[transition-state theory on HSE06-D3(BJ)//r2SCAN+rVV10] dehydrated surface of amorphous SiO2 bearing strained, exposed Si centers and 1.4 free OH groups per square nanometer, reaction HfCp(NMe2)3 → Hf(C5H5)(NMe2)2* + NMe2* (opening one of the surface's Si-O bonds; HfCp(NMe2)3 = (cyclopentadienyl)tris(dimethylamido)hafnium), 1.45 nm² cell, gas at 10 Pa (remark: r2SCAN+rVV10 missed its lab check on sticking probabilities; a lower path may exist; an unconfirmed saddle; one patch of a glass that a learned potential made; the adsorbed molecule has a nearly broken bond; the slab has a lower form; with estimated vibrations): log₁₀ of the net reaction rate per surface site (s⁻¹) at 150 °C, side reactions ignored = 2.2, log₁₀ of the net reaction rate per surface site (s⁻¹) at 250 °C, side reactions ignored = 4.0, log₁₀ of the net reaction rate per surface site (s⁻¹) at 350 °C, side reactions ignored = 4.0, log₁₀ of the net reaction rate per surface site (s⁻¹) at 450 °C, side reactions ignored = 4.0